DFT results

Within DFT (r2SCAN), cubic LuZn₂Zr (space group Fm-3m) is found to have a net spin moment of 0.0 μ_B/atom.

tetragonal Bi₂ClLuO₄ (space group P4/mmm) was studied in r2SCAN+rVV10, where its net spin moment equals 0.0 μ_B/atom.

orthorhombic HoO₃Zr (space group Pnma) was studied in DFT (r2SCAN) (remark: 4f moments left out), where its net spin moment equals 0.0 μ_B/atom.

Zn4Se2I3Br (space group C2) was studied in HSE06+D3, where its net spin moment equals 0.0 μ_B/atom.